Computed values

PBEsol predicts that monoclinic GeHfSiO6 (space group No. 3) (remark: doubtful: the cell and its end members may not have kept one structure) has a ΔH_mix relative to GeSi2O6 (C222) and GeHf2O6 (C222) of -3.012 meV/atom.